DFT results

## WTl2Cl6 (Fm-3m, no. 225)
PBE results
volume: 28.4 Å³/atom

## ScAlN2 (R3m)
PET-OMAD-S (machine-learned potential) results
shear modulus (Hill average): 63.71 GPa
Young's modulus (Hill average): 169.1 GPa
elastic constant C11: 271.5 GPa
elastic constant C12: 107.7 GPa
elastic constant C13: 97.01 GPa
elastic constant C33: 324.3 GPa

## Rb2CdHfSe4 (P-6m2), +0.75% biaxial strain in the (0001) plane
SCAN results
remark: doubtful
density of states within about 0.2 eV of the Fermi level: 0.541 states/eV per atom

## Pb6S3SeTe2 (C2/m), +0.5% biaxial strain in the (100) plane
PET-OMAD-S (machine-learned potential) results
volume: 28.8 Å³/atom

## WV (Cmmm, no. 65), biaxially strained by +2% in the (001) plane
PBEsol results
density of states at the Fermi level: 0.891 states/eV per atom
mean Fermi velocity: 5.015 10⁵ m/s
energy relative to the unstrained cell: 13.36 meV/atom
mean in-plane stress, positive in tension: 7.451 GPa

## rock-salt HgS (Fm-3m), on the lattice of CdS
LDA results
calculated band gap: 0.00 eV
observed: unstrained HgS (trigonal): band gap = 2.0 eV (approximate value)

## HfMgO3 (P4mm, no. 99)
MACE-MPA-0 (machine-learned potential) results
remark: doubtful: it relaxed to a cell whose proportions differ from the given one's by over 8%
energy of formation: -3.04 eV/atom

## Sn2Mg3O7 (Cmc21, no. 36)
PBEsol results
energy of formation: -2.25 eV/atom

## LuScTa2O8 (I-4)
WC results
calculated smallest direct gap: 4.029 eV

## AlB2-type ZrB2 (P6/mmm)
PBEsol results
density of states within about 0.2 eV of the Fermi level: 0.104 states/eV per atom
Drude plasma energy (mean over directions): 4.452 eV
Drude plasma energy (in the basal plane): 4.528 eV
Drude plasma energy (along c): 4.295 eV
resistivity times mean free path, ρλ (mean over directions): 22.80 10⁻¹⁶ Ω m²
resistivity times mean free path, ρλ (in the basal plane): 21.99 10⁻¹⁶ Ω m²

## Nb3YC3 (P-6m2, no. 187), biaxially strained by +3% in the (0001) plane
PET-OMAD-S (machine-learned potential) results
remark: doubtful: it relaxed to a cell whose proportions differ from the given one's by over 8%
volume: 15.8 Å³/atom

## W3GeSi5 (Fmm2, no. 42)
SevenNet-0 (machine-learned potential) results
volume: 14.0 Å³/atom

## SiTe2, 2D sheet
PBE results
remark: doubtful
work function: 4.83 eV

## PtCo3SiGe (Pm, no. 6)
PBE results
density: 10.65 g/cm³
mean distance to the nearest neighbour: 2.362 Å
lattice constant a: 5.207 Å
lattice constant b: 3.817 Å
lattice constant c: 7.413 Å
β of the conventional cell: 90.25 °

## Mn4Li12SO11 (Amm2, no. 38)
r2SCAN results
remark: not the ground state; doubtful
mean electron mass: 1.32 m_e

## GaAlN2 (P3m1), +4.5% biaxial strain in the (0001) plane
LDA results
remark: doubtful: it includes the strain energy of another functional's geometry
energy relative to the unstrained cell: 76.51 meV/atom